compound & space group & method & volume [Å^3/atom] \\
\hline
tetragonal PdRb$_4$SbCl$_{12}$ & P4/mmm, No. 123 & r2SCAN+rVV10 & 27 \\
CaRuRhC$_2$ & No. 119 & r2SCAN meta-GGA & 14 \\
Li$_4$CrReO$_6$ & No. 5 & r2SCAN+U & 9 \\
Ba$_3$La$_3$YTe$_8$ & No. 166 & r2SCAN+rVV10 & 39 \\
Ca$_2$BiO$_4$ & No. 227 & r2SCAN meta-GGA & 16 \\
Sc$_4$RhPdCu$_2$ & No. 166 & r2SCAN meta-GGA & 17 \\
DyErCl6 & C2 & r2SCAN+rVV10 & 29 \\
BaCoRhAs2 & I-4m2 & r2SCAN meta-GGA & 21 \\